{"formula": "SrYScO4", "sg": "Pnma", "xc": "r2SCAN+rVV10", "ΔEf [eV per atom]": -3.69}
{"formula": "La4Te3S", "sg": "R-3m", "xc": "DFT-LDA", "ΔEf [eV per atom]": -1.77}
{"formula": "AcGaN", "sg": "R-3m", "xc": "r2SCAN meta-GGA", "ΔEf [eV per atom]": -1.05}
{"formula": "LiSrBS3", "sg": "Pnma", "xc": "r2SCAN meta-GGA", "ΔEf [eV per atom]": -1.45}
{"formula": "SrEr2O4", "sg": "Pnma", "xc": "r2SCAN meta-GGA", "ΔEf [eV per atom]": -3.71}
{"formula": "K2NiF4-type Ba₂RuO₄", "xc": "r2SCAN meta-GGA", "ΔEf [eV per atom]": -2.26}
{"formula": "BaCaSn", "sg": "Pnma, #62", "xc": "HSE06 hybrid DFT", "ΔEf [eV per atom]": -0.77}
{"formula": "Li₃Pd₄Te", "sg": "I4/mmm, #139", "xc": "r2SCAN+rVV10", "ΔEf [eV per atom]": -0.45}
{"formula": "Cs₂U₃O₈(TeO₃)₂", "sg": "P-1, #2", "xc": "r2SCAN meta-GGA", "ΔEf [eV per atom]": -2.56}
{"formula": "KBi₅S₈", "sg": "Cm, #8", "xc": "r2SCAN+rVV10", "ΔEf [eV per atom]": -0.54}
{"formula": "NiRuSe₄", "sg": "P2₁/c, #14", "xc": "r2SCAN meta-GGA", "ΔEf [eV per atom]": -0.42}
{"formula": "AgInAl₄Te₈", "sg": "C2, #5", "xc": "r2SCAN meta-GGA", "ΔEf [eV per atom]": -0.51}